We ran r2SCAN+D3(BJ) on monoclinic BiIn2SbTe6 in No. 6 and found that its cell volume per atom is 32.7 Å^3/atom.

When monoclinic In2Ga2S3Se3 in No. 5 is calculated with PET-OMAD-S (machine-learned potential), the cell volume per atom is 21.6 Å^3/atom.

We ran PET-OMat-S (machine-learned potential) on orthorhombic RuNi5Al6 in No. 65 and found that its cell volume per atom is 12.3 Å^3/atom.

We ran SevenNet-0 (machine-learned potential) on TaNi6Ga in P4/mmm and found that its cell volume per atom is 11.8 Å^3/atom.

We ran rVV10 on orthorhombic CuMnO2F2 in No. 65 (remark: doubtful) and found that its cell volume per atom is 11.6 Å^3/atom.

When NbMoCo2Si2 in Pmn21 is calculated with r2SCAN+rVV10, the cell volume per atom is 12.7 Å^3/atom.

When LaIrPdGa2 in P4/nmm is calculated with r2SCAN+SOC, the cell volume per atom is 19.3 Å^3/atom.

We ran MACE-MPA-0 (machine-learned potential) on Mg2Mo4Ni5Rh in I4/mmm and found that its cell volume per atom is 13.5 Å^3/atom.

We ran DFT-HSE06 on Ti4Mn2Rh4Au2AlGa3 in Fmm2 and found that its cell volume per atom is 14.1 Å^3/atom.

We ran DFT-PBEsol on monoclinic Tl2HgBr4 in No. 12 and found that its cell volume per atom is 32.9 Å^3/atom.

We ran EAM (force field) on orthorhombic Ti3TaW4 in No. 35 and found that its cell volume per atom is 16.8 Å^3/atom.

We ran rev-vdW-DF2 on ZrTiSe6 in P-1 and found that its cell volume per atom is 22.7 Å^3/atom.